Compound & Method & Remark & (+1/0) level relative to the valence band maximum [eV] & Donor ionization energy (+1/0) [eV] & ε(+1/0) − E_vac [eV] & Acceptor ionization energy (0/-1) [eV] & (0/-1) level's depth below the conduction band minimum [eV] & ε(0/-1) − E_vac [eV] \\
\hline
C on As's site in free-standing monolayer arsenene (buckled honeycomb) & r2SCAN+rVV10 + SOC & such values missed their lab check & -0.17 & 1.97 & -5.72 & 1.61 & 0.19 & -3.93 \\